First-principles data

Formula, Symmetry, System, Method, Remark, Formation energy E_f [eV]
ordered TaW₀.₅Mo₀.₅, "F4̄3m, cubic", "neutral vacant W site (Va_W), 32-atom cell, from the pure elements", HSE06, doubtful: it includes the strain energy of another functional's geometry, 4.6
V₆IrAu, "Pm3̄, cubic", "neutral Ir-on-Au antisite defect (Ir_Au), 32-atom cell, from the pure elements", OFR2, doubtful: it includes the strain energy of another functional's geometry, -1.9